Calculated properties

According to optB88-vdW//rev-vdW-DF2, the Ir adatom on C-precovered Ir(111) (3.9 C/nm²) (A = 1.03 nm²) (remark: the same calculation in rev-vdW-DF2 missed its lab check on clean surfaces; the search may have missed a lower arrangement of the layer) has a formation energy relative to Ir(s) of 1.63 eV and a ΔE_ads relative to the clean surface (positive = weaker adsorption) of -0.10 eV.

According to DD-PBE0 on HSE06 geometries, boron substituting for silicon neighboring fluorine substituting for oxygen (B_Si–F_O) in low quartz (SiO2) (charge -1, spin 1/2, about C1 symmetry, nucleus: O with 2 Si at 1.60 to 1.65 Å, 1.65 Å from the atom with the most spin, the higher in isotropic coupling's size of 2 such) (remark: this charge is never the stable one) has an isotropic hyperfine interaction with the oxygen-17 nucleus of -59.4 MHz, an electron–nuclear dipolar coupling constant T for ¹⁷O (A∥ = A_iso + 2T) of -5.47 MHz, an electric quadrupole interaction constant eQV_zz/h of O-17 of -5.64 MHz and a N↑ − N↓ in the atom's Voronoi cell of 0.037 electrons.

At the r²SCAN+rVV10 level, the reaction ZnEt2 → ZnEt* + Et* (dissociative adsorption) on bare β-Si3N4(0001) (simulation cell of area 1.50 nm²) (remark: not checked against measurements) shows an energy change on forming the product from the separated reactants of -4.12 eV and a reaction energy (from the separated reactants to the product, at the best site found) of -4.24 eV.

At the HSE06 level, hydrogen substituting for selenium (H_Se) in 2H-WSe2 in P63/mmc, No. 194 (atoms exchanged with reservoirs of the pure elements) (remark: not checked against measurements) shows a formation energy ΔE_f with the Fermi level at the center of the bandgap of 2.72 eV, a favoured charge state with the Fermi energy at the middle of the band gap of 0.00 e, an energy of formation for net charge +1 with the electron chemical potential at the VBM of 2.33 eV, an energy of formation for net charge 0 with the electron chemical potential at the VBM of 2.72 eV and an energy of formation for net charge -1 with the electron chemical potential at the VBM of 3.76 eV.

At the scalar-relativistic ωB97M-V level, the scandium–titanium neutral-atom pair in isolation (lowest-energy electronic solution found, vs. two non-interacting atoms) (remark: not checked against measurements) shows a pair potential V(r) at r = 0.5 Å of 922.4 eV, a pair potential V(r) at r = 0.6 Å of 538.8 eV, a pair potential V(r) at r = 0.7 Å of 306.6 eV, a pair potential V(r) at r = 0.8 Å of 179.0 eV, a pair potential V(r) at r = 0.9 Å of 113.0 eV and a pair potential V(r) at r = 1 Å of 72.58 eV.

According to r2SCAN, diffusion of the Si vacancy along the coincidence interface of Si-terminated CoSi2(111) with N-terminated WC-type TaN(0001) (surface cell ratio 7:12, misorientation 10.9°, ε1 = -2.2% and ε2 = -2.2% in TaN) (remark: this method missed its lab check; an idealized interface; a lower structure may exist; the clean interface may be only metastable) has a migration energy barrier in the [-101] direction of 2.35 eV, a migration energy barrier in the [1-21] direction of 2.35 eV, a minimum migration barrier over directions, relative to the bulk value of 0.44 eV and a migration barrier in the easiest direction minus the bulk's, plus the segregation energy of -0.96 eV.

According to LDA, Nb/N co-substituted tetragonal HfO2 of space group P42/nmc, with Nb on 3.12% of cation sites and N on 1.56% of anion sites (no applied stress, one SQS realization with cell contents Hf31NbO63N) (remark: the same calculation in r2SCAN+rVV10 missed its lab check; functionals disagree widely) has a mean static relative permittivity at constant strain of 55.3, a smallest principal component of the clamped static dielectric tensor of 18.6, an intermediate principal low-frequency dielectric constant at constant strain, ionic plus electronic of 71.7 and a largest eigenvalue of the static dielectric tensor at fixed strain of 75.6.

At the RPBE level, the Al adatom on Al-terminated θ-CuAl2(110) (lowest-energy surface reconstruction found within the (1×1) cell) (remark: not checked against measurements) shows an effective formation energy E_f,eff at T = 300 °C, referenced to the stoichiometric bulk of 0.32 eV.

At the PBEsol level, Ruddlesden-Popper Sr2TiO4 with 1 La_Sr + 1 Al_Ti in a supercell of 4 formula units (lowest arrangement found, stress-free, space group Pmm2, the ideal Ruddlesden-Popper cell's axes a ≤ b) (remark: not checked against measurements) shows an a-axis lattice constant of 3.839 angstrom, a lattice parameter b of 3.839 angstrom, a c lattice parameter of 12.492 angstrom, a cell volume per formula unit of 92.06 Å^3, an average cation–anion–cation bond angle between linked octahedra of 177.0 degrees and a largest deviation of α, β or γ from 90° of 0.1 degrees.

According to HSE06 (relaxed in HSE06), an O vacancy occupied by two H in amorphous Ga-Zn oxide with Ga:Zn = 1:1 (averaged over sites) (remark: a learned potential made the glass; not checked against measurements) has an E_a,min of a single metal-to-metal H hop, q = 0 of 1.03 eV, a lowest activation energy E_a for forming H2 from two metal–hydrogen bonds in one step (charge 0) of 1.44 eV and a metal-to-oxygen transfer barrier for one of two metal-bound H (lowest single hop, giving M–H and OH, charge state 0) of 1.57 eV.

At the HSE06 level, a Si dangling bond (backed by three O) with added Cl near the interface of SiO2 on Si(110) (4.3 Å from interface 2 on the amorphous SiO2 side) (remark: one site in one model) shows a total spin magnetic moment (q = 0) of 0.00 Bohr magnetons, a d(Cl–Si), shortest bond of the Cl atom, q = 0 of 2.006 angstrom and an IAO atomic charge of Cl for the defect in charge state 0 of -0.27 e.

According to PBEsol, the band of the bend of OH bonded to two Hf (the 4th highest in wavenumber of 4 such; one mode per cell) at the reacting site before the step (O)2HfCl2* + H2O → (O)2HfCl(OH)* + HCl (earlier: HfCl4 binds at O-H and loses Cl as HCl, then the grafted group loses Cl as HCl to another O-H) on hydroxylated m-HfO2(-111) (2.3 terminal OH and 2.3 μ-OH per nm²) (simulation cell of 1.3 nm²) (remark: not checked against measurements) has an I_IR per cell (E ⊥ surface) of 22 km/mol.

At the scalar-relativistic MP2 level, the isolated neutral Mg–Mg diatomic system (lowest-energy state found, separate α and β spatial orbitals) (remark: unlike r2SCAN's) shows a net unpaired electron count at an internuclear distance of 2 Å of 0.00.

According to r²SCAN+rVV10, a free-standing (101) film of 6 cation layers cut from tetragonal (P42/nmc) ZrO2 (indexed on a 3.6 × 3.6 × 5.2 Å cell, bare, doped with 1 La for Zr and 1 interstitial H per 45 Å² cell, dopants in the outermost cation layer) (remark: not checked against measurements) has a mean CN_eff(La) of 7.0, a mean distance from La to its bonded neighbours of 2.462 angstrom, a mean Bader charge q_B of lanthanum of 2.19 e, a minimum La–H distance of 3.79 angstrom and an average change in bond vectors far from the dopants of 0.03 angstrom.

At the transition-state theory with Eckart tunneling on r²SCAN-D4//ωB97X-D3(BJ) level, the Al(CH3)2 + HCl abstraction channel of the gas-phase H + Al(CH3)2Cl reaction shows a log10 k at 100 °C (high-pressure limit, k in cm³ molecule⁻¹ s⁻¹) of -19.0, a log10 k at 200 °C (high-pressure limit, k in cm³ molecule⁻¹ s⁻¹) of -17.0, a log10 k at 300 °C (high-pressure limit, k in cm³ molecule⁻¹ s⁻¹) of -15.9 and a log10 k at 400 °C (high-pressure limit, k in cm³ molecule⁻¹ s⁻¹) of -15.1.

At the ωB97M-V/SMD//B3LYP-D4 level, the solution-phase process Si(OH)2(CH3)(OSi(OH)3) + HF → SiF(OH)2(CH3) + Si(OH)4 (solvent: water) (1 M in pure H2O, no dissociation, no explicit solvent waters) (remark: checked against only a few measurements; the continuum hydrates HF too weakly) shows a Δ_rG(25 °C) of -35.1 kJ mol⁻¹ and a Δ_rE (electronic) of -24.3 kJ mol⁻¹.

At the PBEsol level, the step running along the [0001] direction on the (10-10) facet of Ru in P63/mmc, No. 194 (vicinal surface: (6-1-50), unreconstructed, step height: one layer, terrace width: 14.8 Å, terrace termination: short d_12, edge termination: 2nd lowest PBEsol energy, min. CN: 5 (Ru), reported site: Ru with CN 5, r_cut = 3.15 Å) shows a displacement u_⊥ from the bulk lattice site (normal to the vicinal plane, positive outwards) of -0.32 angstrom, a mean bond strain with respect to the bulk crystal of -4.6 % and a centre of gravity of the occupied d states referenced to the Fermi energy of -2.50 eV.

According to ωB97M-V/C-PCM//B3LYP-D4, Ge–H oxidation in GeH(SiH3)2–H (SiGe cluster model) by H2O2(aq) (3 extra explicit waters, c(etchant) = 1 mol/L, oxidation in one step) (remark: this method missed its lab check; B3LYP-D4 and ωB97M-V disagree, so the saddle may be misplaced; probably too high, as this functional overestimates saddles with a long O-O bond; ωB97M-V's barriers for Ge and SiGe are far above those from measured etch rates) has a Δ‡G at 25 °C (greatest increase from the reactants or any preceding local minimum) of 169.5 kJ mol⁻¹ and a log10 of the pseudo-first-order Eyring rate constant per bond in s⁻¹ at 25 °C and 1 mol/L etchant of -16.9.

At the PBE0-D3(BJ)/SMD//B3LYP-D4 level, the aqueous cleavage of the Si-O bond of SiF2-O in the ring SiF2O(SiH2O) (a cluster model of strained SiO2) by water (3 further explicit waters, in pure water, an alternative to the lowest path found, associative path) (remark: this method missed its lab check; rough, as a constrained structure stands in for a saddle) shows a Δ‡G at 25 °C (greatest increase from the reactants or any preceding local minimum) of 32.0 kJ mol⁻¹.

At the r²SCAN-D4/SMD//B3LYP-D4 level, the aqueous cleavage of the Si-O bond of Si(OH)3-OB(OH)3⁻ (a cluster model of borosilicate glass) by water (helped by H3PO4) (3 additional explicit water molecules, 1 M etchant, associative mechanism) (remark: this method missed its lab check; the change with temperature is unreliable) shows a log10 of the pseudo-first-order Eyring rate constant per bond in s⁻¹ at 80 °C and 1 mol/L etchant of 2.0 and a log10 of the pseudo-first-order Eyring rate constant per bond in s⁻¹ at 160 °C and 1 mol/L etchant of 3.9.

According to optB88-vdW//rev-vdW-DF2, NO* on the Ni-terminated δ-Ni2Si(100) surface (axes b < a < c) (remark: the same calculation in rev-vdW-DF2 missed its lab check on binding energies) has a Gibbs adsorption energy within the harmonic approximation at 200 °C and 10 Pa of -0.92 eV, a Gibbs adsorption energy within the harmonic approximation at 300 °C and 10 Pa of -0.69 eV and a Gibbs adsorption energy within the harmonic approximation at 400 °C and 10 Pa of -0.46 eV.

According to r2SCAN, an In atom (bonded to 5 O; 2.82 Å from the defect) at an O vacancy (charge +2; the missing O was bonded to 3 In and 1 Zn; nearest metals Zn at 1.7 Å, In at 2.6 Å, In at 2.7 Å, In at 2.8 Å and Zn at 3.2 Å) in amorphous In-Zn oxide (In:Zn = 1:3) (remark: such values missed their lab check, which had only other elements; a learned potential made the glass; includes a lasting rearrangement of the glass) has a ¹¹⁵In quadrupolar coupling constant C_Q of 255 MHz and an electric field gradient asymmetry parameter of 0.54.

At the r²SCAN with HSE06 band edges level, iron substituting for gallium (Fe_Ga) in GaP (remark: less sure for a partly filled d or f shell; this method missed its lab check) shows an acceptor ionization energy (-/0) of 0.95 eV, a (-/0) defect level below the bottom of the conduction band of 1.31 eV, a (2-/-) defect level above the top of the valence band of 1.87 eV and a (2-/-) defect level below the bottom of the conduction band of 0.39 eV. In the lab, GaP (F-43m) shows a defect level above the valence band of 0.7 eV (for Fe, deep acceptor, Fe3+ (d5)), a defect level below the conduction band of 0.26 eV (for Fe, acceptor, one of two levels), a defect level above the valence band of 0.75 eV (single crystal, for Fe, 300 K, deep acceptor, Fe3+/Fe2+, photoionization threshold, approximate, optical absorption) and a defect level below the conduction band of 0.26 eV (for Fe, second acceptor, substitutional, DLTS).

At the PBE0-D3(BJ) level, the gas-phase reaction Ca(mmp)2 → Ca(mmp) + mmp (mmp: 1-methoxy-2-methyl-2-propoxo) (remark: not checked against measurements) shows a DH_298 (bond dissociation enthalpy) of 435.4 kJ mol⁻¹ and an entropy of reaction at 298 K and 1 bar of 199 J/(mol K).

According to B2GP-PLYP-D3(BJ)//ωB97X-D3(BJ), the electron-impact fragmentation of SiClBrI gas into the cation SiClI⁺ and the atomic anion Br⁻ (remark: not checked against measurements) has a thermodynamic threshold energy at 0 K of 8.00 eV.

According to a collision-limit estimate on r²SCAN-D4//PBE0-D3(BJ) with Lindemann falloff, the gas-phase reaction MoOI4 → MoOI3 + I (remark: not checked against measurements) has an upper-limit log10 k (k in s⁻¹) at 300 °C with 100 Pa of N2 as bath gas of 4.9.

At the ωB97M-V//ωB97X-D3(BJ) level, the gas-phase dissociation Zr(NH2)⁺ → Zr⁺ + NH2 (remark: not checked against measurements; an atom's spin-orbit lowering may be too small) shows a dissociation energy at 0 K of 4.46 eV.

According to HSE06, scandium substituting for zirconium (Sc_Zr) in ZrSiO4 in I41/amd, No. 141 (atoms exchanged with reservoirs of the pure elements) (remark: a hybrid suits this metal reservoir poorly; not checked against measurements) has a formation energy ΔE_f with the Fermi level at the center of the bandgap of 0.81 eV, a favoured charge state with the Fermi energy at the middle of the band gap of -1 e, an energy of formation for net charge +1 with the electron chemical potential at the VBM of 2.85 eV and an energy of formation for net charge -1 with the electron chemical potential at the VBM of 4.03 eV.

According to r²SCAN+rVV10, Ti(NMe2)4 adsorbed on bare InP(110) (molecular adsorption, coverage 0.68 nm⁻²) has a deformation energy of the substrate of 0.34 eV, a deformation energy of the adsorbate of 1.29 eV, an E_int between the deformed adsorbate and surface of -3.25 eV and a nonlocal dispersion component of E_ads of -0.80 eV.

At the r2SCAN level, C at the Rh(111)/TiN(111) coincidence interface with Ti-terminated TiN (area per solute 1.00 nm², supercell with 16:13 surface cells, rotation angle 13.9°, in-plane strains in TiN of -0.4% and -0.4%) (remark: not checked against measurements; an idealized interface, with no sites tried inside the TiN; the conductor would break within itself first) shows a fracture-surface segregation energy of an interstitial solute relative to bulk Rh, solute on the Rh side (negative if bound) of -0.79 eV.

At the r²SCAN ΔSCF on r²SCAN+rVV10 geometries level, a surface Mo atom (bonded to 10 Mo, and to F of the adsorbate; level with the adsorbate-free surface's top heavy atom; one of 8 alike) beside the adsorbed product of the step WF5* → WF4* + F* (earlier: WF6 dissociates at its bond to F) on pristine Mo(110) (surface coverage 0.89 nm⁻²) (remark: its lab check passed, but had no case like this; the product may have lower forms) shows a Mo 3d5/2 core-electron binding energy (CEBE) from E_F on a scale anchored to one measured line of 227.86 eV, a Mo 3d5/2 core-level shift with respect to the substrate line of -0.03 eV, a Mo 3d5/2 initial-state shift vs. the substrate line of 0.08 eV and a final-state contribution to the Mo 3d5/2 core-level shift relative to the substrate peak of -0.11 eV.

At the HSE06 on r²SCAN+rVV10 geometries level, polar orthorhombic (Pca21) Hf0.5Zr0.5O2 with Ce on 6.25% of the cation sites ((111) film at -1% biaxial strain, one quasi-random Hf15Zr15Ce2O64 cell, lowest unconstrained path found for polarization reversal in 32 formula units) (remark: not checked against measurements) shows a ΔE_sw (switching barrier) of 39.8 meV per formula unit.